DFT results

compound; space group; case; method; remark; result
Na2O; Pn-3m; -; DFT (LDA); doubtful; direction-averaged hole mass m_h (harmonic mean) 0.790 m₀
ZnSnBr6; -; sheet, +4% biaxial strain in its plane; DFT (PBEsol); doubtful; direction-averaged hole mass m_h (harmonic mean) 7.486 m₀
HfPtS2Se2; -; two-dimensional structure, biaxially strained in plane by +1.6%; SCAN; -; "direction-averaged hole mass m_h (harmonic mean) 0.375 m₀; strain energy E_s 4.650 meV atom⁻¹; average in-plane stress (tensile positive) 1.287 N/m"
Cu2HgCl4; I-42m; -; DFT (r2SCAN); doubtful: the gap is so narrow that the bands may be inverted; direction-averaged hole mass m_h (harmonic mean) 0.699 m₀
WMo3Te8; Pmm2; -; rVV10; -; "direction-averaged hole mass m_h (harmonic mean) 1.438 m₀; Hill shear modulus 27.07 GPa; aggregate Young's modulus Y (VRH) 66.35 GPa; ν_VRH 0.226"
Li2TaNbO6 (lithium tantalum niobium oxide); R-3; -; DFT (PBE); -; direction-averaged hole mass m_h (harmonic mean) 1.758 m₀
Ba2YTaF12; C222; -; DFT (LDA); doubtful; direction-averaged hole mass m_h (harmonic mean) 4.913 m₀
K2RbBiCl6 (potassium rubidium bismuth chloride); Fm-3m; under 4.5 GPa pressure; DFT (LDA); -; direction-averaged hole mass m_h (harmonic mean) 0.616 m₀
SnGeSi2O8; Imm2; -; AM05; -; direction-averaged hole mass m_h (harmonic mean) 1.324 m₀
cubic caesium silver bismuth chloride; -; (111) biaxial strain, ε = -3.6%; DFT (r2SCAN); -; "direction-averaged hole mass m_h (harmonic mean) 0.416 m₀; strain energy E_s 10.96 meV atom⁻¹; average in-plane stress (σ_xx + σ_yy)/2 (tensile > 0) -1.523 GPa"
ordered Ga0.5Al0.5As; P3m1; keeping the GaAlP2 lattice; DFT (LDA); -; direction-averaged hole mass m_h (harmonic mean) 0.232 m₀
CdZnS2; P3m1; +1% biaxial strain in the (0001) plane; DFT (PBEsol); -; "direction-averaged hole mass m_h (harmonic mean) 0.393 m₀; strain energy E_s 1.366 meV atom⁻¹; average in-plane stress (σ_xx + σ_yy)/2 (tensile > 0) 1.128 GPa"
InAlO3 (indium aluminum oxide); R3c; -; DFT (PBEsol); -; direction-averaged hole mass m_h (harmonic mean) 2.880 m₀
ordered Ge0.25Si0.75O2; P2/m; -; DFT (PBEsol); -; direction-averaged hole mass m_h (harmonic mean) 1.279 m₀
ordered Ge0.2Si0.8C; I-4; keeping the SnSi4C5 lattice; AM05; -; direction-averaged hole mass m_h (harmonic mean) 0.452 m₀
Pb2SbTaO6; Amm2; -; DFT (PBE); -; direction-averaged hole mass m_h (harmonic mean) 0.416 m₀